the gas-phase abstraction Cu(iPr-amd) + H → Cu(CH3CH(CH2)NC(CH3)NCH(CH3)CH3) + H2 (iPr-amd: N,N'-diisopropylacetamidinate) was studied in ωB97X-D3(BJ), where its Hirshfeld partial charge on the Cu atom of the first product equals 0.43 e, its interatomic distance for the second product's new H-H bond equals 0.76 Å and its Mayer bond order between the two newly bonded H atoms of the second product equals 1.00.
the gas-phase abstraction Cu(iPr-amd) + OH → Cu(CH3CH(CH3)NC(CH2)NCH(CH3)CH3) + H2O (iPr-amd: N,N'-diisopropylacetamidinate) was studied in ωB97X-D3(BJ), where its Hirshfeld partial charge on the Cu atom of the first product equals 0.37 e, its r(O–H) for the bond formed in the second product equals 0.96 Å, its Mayer bond order (MBO) of the newly formed O–H bond in the second product equals 1.00 and its Hirshfeld charge at the O center of the second product equals -0.33 e.
Within ωB97X-D3(BJ), the gas-phase abstraction Cu(iPr-amd) + H → Cu(CH3CH(CH3)NC(CH2)NCH(CH3)CH3) + H2 (iPr-amd: N,N'-diisopropylacetamidinate) is found to have a Hirshfeld partial charge on the Cu atom of the first product of 0.37 e, an interatomic distance for the second product's new H-H bond of 0.76 Å and a Mayer bond order between the two newly bonded H atoms of the second product of 1.00.
Within ωB97X-D3(BJ), the abstraction reaction Cu(dmap)2(g) + H(g) → Cu(CH3N(CH2)CH2CH(CH3)O)(dmap)(g) + H2(g) (dmap: 1-dimethylamino-2-propoxide) is found to have a Hirshfeld partial charge on the Cu atom of the first product of 0.50 e, an interatomic distance for the second product's new H-H bond of 0.76 Å and a Mayer bond order between the two newly bonded H atoms of the second product of 1.00.